DFT results

* Ca2InTaO6 (space group P21/c): HSE06 calculated least direct gap 5.90 eV, calculated band gap with spin-orbit coupling 5.64 eV, density 6.28 g/cm³, energy above competing phases -8 meV/atom